First-principles data

1. MoC (space group P-6m2), Co migration by the vacancy mechanism, on Mo's site, paired with a vacancy of Mo: r²SCAN (remark: this method missed its lab check) activation energy for diffusion with a frozen-in vacancy concentration 2.47 eV
2. wurtzite Al0.75Sc0.25N with Zn on 8.33% of the cation sites and O on 8.33% of the anion sites, stress-free, one quasi-random Al32Sc12Zn4N44O4 cell, lowest unconstrained path found for polarization reversal in 48 formula units: HSE06 on r²SCAN+rVV10 geometries calculated band-gap energy (at the transition state) 3.8 eV
3. gas-phase reaction RuCp(SiH3)(CO)2 → Ru(SiH3)(CO)2 + Cp: r²SCAN-D4//PBE0-D3(BJ) (remark: not checked against measurements) bond dissociation energy at 298 K (as an enthalpy) 443.2 kJ/mol
4. the reaction CH3NHCH* → CH3NHC* + H* on Ni(111): rev-vdW-DF2 (remark: not checked against measurements) ΔrE for separately adsorbed species -0.69 eV